First-principles data

compound; case; functional; remark; homogeneous-switching coercive field from the path's steepest slope, forward [MV/cm]; intrinsic coercive field from max. dE/dP along the path, backward switching [MV/cm]
polar orthorhombic (Pca21) Hf0.5Zr0.5O2 with Ga on 6.25% of the cation sites and compensating vacancies on 1.56% of the O sites; (001) film at +2% biaxial strain, one quasi-random Hf15Zr15Ga2O63 cell, uniform polarization reversal with oxygen crossing the cation planes, through Pbcm; r2SCAN+rVV10; "this method missed its lab check; real films switch at far lower fields"; 17.2; 15.7
polar orthorhombic (Pca21) ZrO2 with La on 6.25% of the cation sites and Ta on 6.25% of the cation sites; stress-free, one quasi-random Zr28La2Ta2O64 cell, uniform polarization reversal with oxygen crossing the cation planes, through Pbcm; LDA; "the same calculation in r2SCAN+rVV10 missed its lab check; real films switch at far lower fields"; 14.5; 14.6
polar orthorhombic (Pca21) Hf0.5Zr0.5O2 with La on 3.12% of the cation sites, Ga on 3.12% of the cation sites and compensating vacancies on 1.56% of the O sites; stress-free, one quasi-random Hf15Zr15LaGaO63 cell, uniform polarization reversal with oxygen crossing the cation planes, through Pbcm; r2SCAN+rVV10; "this method missed its lab check; real films switch at far lower fields"; 15.7; 15.5
Mn-substituted polar orthorhombic ZrO2 with Mn on 3.12% of cation sites and 1.56% of the O sites vacant to compensate it; stress-free, single Zr31MnO63 special quasirandom structure, collective polarization reversal through the nonpolar tetragonal intermediate; r²SCAN; "the same calculation in r2SCAN+rVV10 missed its lab check; real films switch at far lower fields"; 8.7; 6.8
Y-substituted polar orthorhombic Hf0.5Zr0.5O2 with Y on 6.25% of cation sites and 1.56% of the O sites vacant to compensate it; (111) layer under equibiaxial strain of +1%, one Hf15Zr15Y2O63 special quasi-random cell, domain-wall-free switching with interchange of spacer and polar sublayers; GGA-PBEsol; "the same calculation in r2SCAN+rVV10 missed its lab check; real films switch at far lower fields"; 9.2; 7.2
Ca-substituted polar orthorhombic ZrO2 with Ca on 3.12% of cation sites and 1.56% of the O sites vacant to compensate it; (111) film, 0% biaxial strain, Zr31CaO63 SQS cell, homogeneous polarization switching via Pbcm with O crossing the cation planes; r²SCAN; "the same calculation in r2SCAN+rVV10 missed its lab check; real films switch at far lower fields"; 16.3; 15.3
polar orthorhombic (Pca21) HfO2 with Ti on 18.8% of the cation sites; zero stress, single Hf26Ti6O64 SQS cell, homogeneous polarization switching with polar and spacer layers interchanged; r2SCAN+rVV10; "this method missed its lab check; real films switch at far lower fields"; 9.8; 12.8
ferroelectric Pca21-phase HfO2 with uncompensated V_O (1.56% of O sites); (001) film at -2% biaxial strain, Hf32O63 cell, uniform polarization reversal with the polar and spacer layers swapping roles; r2SCAN+rVV10; "this method missed its lab check; real films switch at far lower fields"; 20.6; 18.9
polar orthorhombic (Pca21) Hf0.5Zr0.5O2 with Mg on 3.12% of the cation sites and compensating vacancies on 1.56% of the O sites; (111) film at +3% biaxial strain, one quasi-random Zr16Hf15MgO63 cell, uniform polarization reversal with the polar and spacer layers swapping roles; r2SCAN+rVV10; "this method missed its lab check; another path to the same state is lower; real films switch at far lower fields"; 11.4; 10.0
polar Pca2₁ HfO2 with cation-site fractions of 6.25% Ca and 6.25% Mo; zero stress, single Hf28Ca2Mo2O64 SQS cell, homogeneous polarization switching with polar and spacer layers interchanged; r2SCAN+rVV10; "this method missed its lab check; another path to the same state is lower; real films switch at far lower fields"; 10.7; 11.7
Gd-substituted polar orthorhombic Hf0.5Zr0.5O2 with Gd on 6.25% of cation sites and 1.56% of the O sites vacant to compensate it; uniform switching through the tetragonal structure, (111) film, ε_biax = -2%, one quasirandom Hf15Zr15Gd2O63 cell; LDA; "the same calculation in r2SCAN+rVV10 missed its lab check; real films switch at far lower fields"; 7.8; 6.2
Ba-substituted polar orthorhombic Hf0.5Zr0.5O2 with Ba on 3.12% of cation sites and 1.56% of the O sites vacant to compensate it; cell relaxed to zero stress, single Zr16Hf15BaO63 SQS, all units switched together through Pbcm, oxygen penetrating the cation planes; GGA-PBEsol; "the same calculation in r2SCAN+rVV10 missed its lab check; real films switch at far lower fields"; 16.6; 17.6
wurtzite Al0.75Sc0.25N co-doped with Be on 4.17% of cation sites and O on 4.17% of anion sites; zero pressure, single Al34Sc12Be2N46O2 SQS realization, uniform (no nucleation or domain walls) switching through the layered hexagonal structure; r²SCAN; "the same calculation in r2SCAN+rVV10 missed its lab check; real films switch at far lower fields"; 18.1; 17.7
wurtzite AlN with 20.8% Sc on the cation sublattice; zero pressure, single Al38Sc10N48 SQS realization, uniform (no nucleation or domain walls) switching through the layered hexagonal structure; r2SCAN+rVV10; "this method missed its lab check; real films switch at far lower fields"; 20.1; 20.0
Er-substituted polar orthorhombic HfO2 with Er on 12.5% of cation sites and 3.12% of the O sites vacant to compensate it; cell relaxed to zero stress, single Hf28Er4O62 SQS, all units switched together through Pbcm, oxygen penetrating the cation planes; GGA-PBEsol; "the same calculation in r2SCAN+rVV10 missed its lab check; real films switch at far lower fields"; 24.9; 29.4
Mg-substituted polar orthorhombic ZrO2 with Mg on 3.12% of cation sites and 1.56% of the O sites vacant to compensate it; (001) layer under equibiaxial strain of -3%, one Zr31MgO63 special quasi-random cell, domain-wall-free switching with interchange of spacer and polar sublayers; GGA-PBEsol; "the same calculation in r2SCAN+rVV10 missed its lab check; real films switch at far lower fields"; 10.8; 8.0